Computed values

optB88-vdW gives Mo₃Ta₄ (R3̄m) (remark: doubtful: it includes the strain energy of another functional's geometry) an E_form of -0.2 eV atom⁻¹.
BEEF-vdW predicts that Ti5Co3Al2 (P4/mmm) (remark: doubtful: it includes the strain energy of another functional's geometry) has an E_form of -0.4 eV atom⁻¹.